Computed values

Task: estimate the WC result for Sc5PSe4 (space group I4/m) (at 8 GPa).
Answer: density of states within about 0.2 eV of the Fermi energy 0.481 states/eV per atom

Task: estimate the r2SCAN+SOC result for Ir3Ge (space group Pm-3m).
Answer: density of states within about 0.2 eV of the Fermi energy 0.848 states/eV per atom

Q: What does WC give for ordered InSn0.5Ge0.5Se2 (space group P2/m)?
A: The density of states within about 0.2 eV of the Fermi energy is 0.445 states/eV per atom.

Task: estimate the DFT-LDA result for Au7Co (space group I4/mmm) (at the lattice parameters of CoPd7).
Answer: density of states within about 0.2 eV of the Fermi energy 0.760 states/eV per atom, spin polarization around the Fermi energy -61.06 % and largest single-site spin moment (m_max) 1.235 μB

Q: What does PBEsol+SOC give for Ni2CoAl3 (space group P4/mmm) (on the lattice of Pt2CoAl3)?
A: The density of states within about 0.2 eV of the Fermi energy is 0.492 states/eV per atom.

Task: estimate the DFT-LDA result for PbV5 (space group Cmmm).
Answer: density of states within about 0.2 eV of the Fermi energy 0.896 states/eV per atom

Task: estimate the r²SCAN result for MoScCa2O6 (space group C2/m).
Answer: density of states within about 0.2 eV of the Fermi energy 0.277 states/eV per atom

Task: estimate the rSCAN result for Al3NiW2 (space group R-3m).
Answer: density of states within about 0.2 eV of the Fermi energy 0.407 states/eV per atom

Task: estimate the DFT-LDA result for AlNi5 (space group P4/mmm).
Answer: density of states within about 0.2 eV of the Fermi energy 1.215 states/eV per atom, spin polarization around the Fermi energy -23.86 % and largest single-site spin moment (m_max) 0.409 μB

Task: estimate the vdW-DF-C09 result for NiGe2 (space group C2/m) (+3% uniaxial strain along [100]).
Answer: density of states within about 0.2 eV of the Fermi energy 0.350 states/eV per atom

Q: What does HSE give for La4GeSi3 (space group Pmm2)?
A: The density of states within about 0.2 eV of the Fermi energy is 0.671 states/eV per atom.

Q: What does PBEsol+SOC give for Ru2CeAs2 (space group I4/mmm) (at the lattice parameters of CeRu2P2)?
A: The density of states within about 0.2 eV of the Fermi energy is 0.913 states/eV per atom.

Q: What does r²SCAN give for In2S2Te (space group Immm) (at the lattice parameters of Sc2S2Te)?
A: The density of states within about 0.2 eV of the Fermi energy is 0.105 states/eV per atom.

Task: estimate the WC result for Zr3Se (space group Cmcm).
Answer: density of states within about 0.2 eV of the Fermi energy 0.624 states/eV per atom

Task: estimate the r2SCAN+rVV10 result for PtCo2 (space group Cmcm) (-3.6% strain along [100], no Poisson relaxation).
Answer: density of states within about 0.2 eV of the Fermi energy 0.611 states/eV per atom, spin polarization around the Fermi energy -60.39 %, largest single-site spin moment (m_max) 1.980 μB, μ_orb of the most magnetic element 0.045 μB, total energy per atom referenced to zero strain 18.37 meV atom⁻¹ and σ (uniaxial, tension positive) -14.10 GPa

Q: What does SOGGA give for AgCu5P (space group P4/mmm)?
A: The density of states within about 0.2 eV of the Fermi energy is 0.337 states/eV per atom.

Task: estimate the HSE result for Ga2ZnTi5 (space group I4/mmm).
Answer: density of states within about 0.2 eV of the Fermi energy 0.534 states/eV per atom

Task: estimate the MS1 result for Cu5AgNi (space group R3m) (+2% isotropic strain within the (0001) plane).
Answer: density of states within about 0.2 eV of the Fermi energy 0.448 states/eV per atom

Task: estimate the DFT-LDA result for ordered Hf3Zr0.5Ti0.5P (space group P4/mmm).
Answer: density of states within about 0.2 eV of the Fermi energy 1.107 states/eV per atom and largest single-site spin moment (m_max) 0.000 μB

Q: What does GGA-PBEsol give for CuCoIrTa (space group F-43m)?
A: The density of states within about 0.2 eV of the Fermi energy is 0.362 states/eV per atom and the ⟨vF⟩ is 3.267 10⁵ m/s.

Q: What does GGA-PBEsol give for Cd2SeTe (space group P4/nmm) (+1.5% uniaxial strain along [100])?
A: The density of states within about 0.2 eV of the Fermi energy is 0.338 states/eV per atom, the total energy per atom referenced to zero strain is 0.994 meV atom⁻¹ and the σ (uniaxial, tension positive) is 0.787 GPa.

Q: What does r²SCAN give for FeAuSb4 (space group P2/m) (-3% biaxial strain in the (001) plane)?
A: The density of states within about 0.2 eV of the Fermi energy is 0.369 states/eV per atom, the total energy per atom referenced to zero strain is 26.95 meV atom⁻¹ and the ⟨σ∥⟩ (tension positive) is -6.626 GPa.

Q: What does TM give for SnNiCu4 (space group C2)?
A: The density of states within about 0.2 eV of the Fermi energy is 0.397 states/eV per atom.

Task: estimate the HSE result for Ni3PdFePt3 (space group P4mm).
Answer: density of states within about 0.2 eV of the Fermi energy 0.332 states/eV per atom, spin polarization around the Fermi energy -32.46 % and largest single-site spin moment (m_max) 3.505 μB